| compound | space group | functional | spin splitting between the valence band edges [eV] | opposite-spin CBM relative to the overall CBM [eV] |
|---|---|---|---|---|
| K5TiCl8 | Cmmm, No. 65 | r2SCAN+U+rVV10 | 1.72 | 0.65 |
| perovskite NdTiO3 | - | r2SCAN+U | 3.21 | 0.50 |
| TlCuTcF6 | P312, No. 149 | r²SCAN | 0.22 | 0.97 |
| LiCaCeCl6 | P-31c, No. 163 | r2SCAN+U | 1.89 | 0.85 |
| In3NpF7 | Cm, No. 8 | r2SCAN+U | 0.08 | 0.37 |
| TlPbMnCl6 | P1, No. 1 | r2SCAN+U+rVV10 | 0.21 | 2.40 |
| K4Y3NpS8 | R-3m, No. 166 | r2SCAN+rVV10 | 1.77 | 0.13 |
| Ag2Mn3V3O12 | C2/c, No. 15 | r2SCAN+U | 0.67 | 1.52 |
| KTlWF6 | P-31c | r2SCAN+U | 2.40 | 0.58 |
| La2CuFeO6 | C2/m, No. 12 | r2SCAN+U | 0.59 | 1.76 |
| Cs2Am(AsO4)2 | I41/amd, No. 141 | r²SCAN | 0.32 | 2.11 |
| Mg30NiCoO32 | P4/mmm, No. 123 | r2SCAN+U | 0.07 | 0.44 |
| C16H12CoN6S2 | C2/c, No. 15 | r2SCAN+rVV10 | 0.33 | 1.14 |
| CsVPS5 | P-1, No. 2 | r2SCAN+rVV10 | 0.88 | 0.76 |
| Ce3PuO4Cl4 | P4mm, No. 99 | r2SCAN+U | 2.84 | 1.00 |
| AgFeCr4Se8 | F-43m, No. 216 | r²SCAN | 0.45 | 0.96 |
| cobalt metavanadate (CoV2O6) | C2/c, No. 15 | r2SCAN+U | 0.34 | 0.03 |
| SrMn3(P2O7)2 | P21/c | r2SCAN+U | 0.20 | 0.20 |
| BaEu6H2Si3B6O26 | P6mm, No. 183 | r²SCAN | 0.26 | 3.88 |
| NiV2(NH3)2O6 | Pnma, No. 62 | r2SCAN+U | 0.66 | 0.06 |
| Rb2BiCo3F12 | C2/m, No. 12 | r2SCAN+U | 0.42 | 2.64 |
| NaTl2VBr6 | R-3 | r2SCAN+U+rVV10 | 0.23 | 1.26 |
| CsNpTe2 | P63/mmc, No. 194 | r2SCAN+rVV10 | 1.15 | 0.43 |
| RbCoPuCl6 | P312, No. 149 | r2SCAN+U | 1.47 | 1.82 |
| CsMgCrF6 | P312, No. 149 | r2SCAN+U | 2.21 | 0.91 |
| Ti3SeBr7 | P3, No. 143 | r2SCAN+U+rVV10 | 0.96 | 0.42 |
| orthorhombic holmium manganite | - | r2SCAN+U | 1.72 | 1.90 |
| MnOF | P41212, No. 92 | r2SCAN+U | 0.64 | 2.63 |
| CsV4Se8O24Cl | I4, No. 79 | r2SCAN+U | 1.30 | 0.59 |
| Cs4NpBr7 | C2/m, No. 12 | r2SCAN+U | 0.81 | 0.82 |
| Fe5Sb(PO4)6 | P1, No. 1 | r2SCAN+U | 1.18 | 0.08 |
| C14H34CuN4O18S2 | P-1 | r2SCAN+rVV10 | 0.59 | 1.75 |